Simulation summary

optB88-vdW gives AlGaIn₂O₆ [Cm] (+6.75% [100]/[010] shear strain) (remark: doubtful) a hole mass (harmonic mean over directions) of 2.561 m_e.

revTPSS predicts that PbCdSeTe [R3m] (remark: doubtful: the gap is so narrow that the bands may be inverted) has a hole mass (harmonic mean over directions) of 0.446 m_e.

DFT-PBEsol gives GaN₂Y [P3m1] a hole mass (harmonic mean over directions) of 3.696 m_e, a shear modulus (Hill average) of 38.75 GPa, a Young's modulus (Hill average) of 105.9 GPa, an elastic constant C11 of 193.6 GPa and an elastic constant C12 of 88.20 GPa.

optB86b-vdW gives titanium orthosilicate (TiSiO₄) [P2₁] (remark: doubtful) a hole mass (harmonic mean over directions) of 1.716 m_e.